Simulation summary

Q: What does HSE06-D3(BJ) give for the band of the antisymmetric Hf-Cl stretch of Cl bonded to Hf (mixed with the symmetric Hf-N stretch of NH2 bonded to Hf and Si; one mode per cell) at the reacting site after the step N-H* + HfCl4 → N-HfCl3* + HCl on alpha-cristobalite SiO2 (101) surface carrying 4.9 × 10¹⁴ NH2/cm² (simulation cell of 1.6 nm²) (remark: such values missed their lab check in r2SCAN+rVV10; one of several forms of this termination; the product may have lower forms; less sure, as it couples to atoms that were held)?
A: The harmonic wavenumber is 315 1/cm.